Calculated properties

Sr$_2$Mo$_3$As$_3$ (P-6m2, no. 187) was studied in r2SCAN, where its unscreened Drude plasma frequency ħω_p equals 1.78 eV, its minimum unscreened plasma energy over polarizations equals 0.91 eV, its lowest volume plasmon energy E$_p$ equals 13.84 eV, its interband absorption edge equals 0.59 eV, its absorptance averaged over the solar spectrum in the opaque limit equals 58 % and its visible light transmission (VLT) through a 10 nm film equals 27 %.

Sr2HfIrO6 (#225) was studied in r2SCAN (remark: metallic, and in good metals electrons carry most of the heat), where its Pugh's ratio B/G equals 2.15, its longitudinal sound velocity equals 6.13 km s⁻¹, its shear sound velocity equals 3.29 km s⁻¹, its average sound velocity equals 3.67 km s⁻¹, its T$_{Debye}$ equals 464 K and its κ$_{min}$ equals 1.3 W/m-K.

Within r2SCAN, K$_3$Tl$_3$CoO$_8$ (R-3m, no. 166) is found to have an E$_{form}$ of -1.12 eV/atom.

Within r2SCAN, Zr3Pt3ZnAl2 (Amm2) is found to have a C$_{11}$ of 176 GPa, a C$_{12}$ of 155 GPa, a C$_{13}$ of 151 GPa, a C$_{22}$ of 241 GPa, a C$_{23}$ of 109 GPa and a C$_{33}$ of 244 GPa.